DFT results

Formula, Symmetry, Theory, Average volume per atom [Å^3/atom]
HfMnRhIr, P-42m, r2SCAN, 15.7